Calculated properties

r²SCAN gives an O atom (bonded to 2 In and 1 Ga; to 3 In and 1 Ga without the defect; 2.07 Å from the defect) at an O vacancy (charge +2; the missing O was bonded to 3 In and 1 Ga; nearest metals In at 2.4 Å, In at 2.4 Å, In at 2.5 Å, Ga at 2.6 Å and Ga at 2.6 Å) in amorphous oxide with a metal composition of In:Ga:Zn = 2:3:1 (remark: such values missed their lab check; a learned potential made the glass; includes a lasting rearrangement of the glass) a C_Q (e²qQ/h) of ¹⁷O of 5.08 MHz and an asymmetry parameter of the nuclear quadrupole interaction of 0.39.
r²SCAN gives a Ga dangling bond (backed by three As) near the interface of Al2O3 on In0.5Ga0.5As(110) (1.2 Å into the In0.5Ga0.5As from interface 1, the upper (110) face of In0.5Ga0.5As against Al2O3, total charge 0, reaction: Ga-H → bare Ga + H on a nearby anion) (remark: one path at one site in one model; not checked against measurements) a forward barrier height of 2.49 eV, an energy of the transition state relative to the final state of 0.80 eV and a reaction energy (negative = exothermic) of 1.69 eV.